First-principles data

According to HSE06, the H_{i}–O_{i} pair in c-indium oxide (charge 0, spin 1/2, about C1 symmetry, nucleus: In with 7 O at 2.16 to 2.39 Å and 1 H at 2.43 Å, 2.18 Å from the atom with the most spin) (remark: this charge is never the stable one; the isotropic part lacks core polarization) has a ¹¹⁵In HFC tensor principal value closest to zero of -131 MHz, a ¹¹⁵In A-tensor principal component (middle in magnitude) of -138 MHz and a largest-magnitude principal value of the ¹¹⁵In hyperfine tensor of -142 MHz.
At the HSE06 level, the Zn_{Ga}–Zn_{Ga} pair in InGaZnO4 (IGZO) (P2/m) (Ga and Zn ordered in rows, charge +1, spin 3/2, about Cs symmetry, nucleus: In with 6 O at 2.16 to 2.23 Å, 3.14 Å from the atom with the most spin) (remark: the isotropic part lacks core polarization) shows a ¹¹⁵In HFC tensor principal value closest to zero of -11.1 MHz, a ¹¹⁵In A-tensor principal component (middle in magnitude) of -11.4 MHz and a largest-magnitude principal value of the ¹¹⁵In hyperfine tensor of -11.8 MHz.